DFT results

compound  space group  system  theory  remark  result
Sr2Si5N8  #31  (101) surface plane  r2SCAN+rVV10  may be polar  surface energy 2.19 J m⁻²
DyNiZn  #189  -  r2SCAN  -  r2SCAN Fermi-surface spread of the superconducting gap Δk, including any spin-orbit correction 21 %; r2SCAN London penetration depth λL in the clean limit, including any SOC correction 64 nm; ξ0 (clean limit, r2SCAN + any SOC correction) 136 nm; λep⟨(ħω)²⟩ in r²SCAN, including any correction for spin–orbit coupling 112 meV²; logarithmically averaged phonon energy ħω_log 11.5 meV
Sc3AsTe3  #11  (100) surface plane  r2SCAN  -  surface energy 0.31 J m⁻²
Ta3C2O  #12  (10-1) surface plane  r2SCAN  -  surface energy 1.76 J m⁻²
Ba2SrTeO6  #148  -  r2SCAN, of the electrons alone, at long wavelengths  -  index of refraction 1.906; n_max − n_min 0.013
Ba2BiNbO6  R-3  -  r2SCAN  -  r2SCAN electronic dielectric constant 5.47
Sc3Al5O12  #230  -  r2SCAN0  -  formation energy from the elements -3.57 eV atom⁻¹
Sn3Te  #123  (110) surface plane  r2SCAN+rVV10  -  work function φ 4.10 eV
Y3GeS2  P-3m1  -  r2SCAN  -  total magnetic moment per atom 0.00 μ_B/atom
Bi4In2S9  #165  (01-12) surface plane  r2SCAN+rVV10  -  surface energy 0.40 J m⁻²
ordered Sr0.25Ca0.75HfO3  #6  -  HSE06  -  calculated direct gap Eg^dir 6.07 eV; bandgap calculated with spin–orbit coupling (SOC) 5.99 eV
Sc2V3O8  #5  -  HSE06  -  calculated band gap Eg 1.50 eV